Computed values

1. TiN(111) capped by 1 ML O in the next-layer N positions, with one in three O bearing H, reaction O-[C5H13O2Si]* + MoO2Cl2 → O-MoO2Cl* + [C5H13O2Si]Cl at a full inhibitor layer of trimethoxy(propyl)silane (bound by Si(nPr)(OMe)3 + H* → SiC5H13O2* + CH4O; 1.8 per nm²), 1.62 nm² cell: rev-vdW-DF2//r2SCAN+rVV10 (remark: not checked against measurements; a surface atom is drawn up, over an unknown barrier; from a constrained structure, not a true saddle; other bonds change too; the adsorbed precursor is ionized, so this holds only at about one per cell) activation barrier relative to the adsorbed state 1.09 eV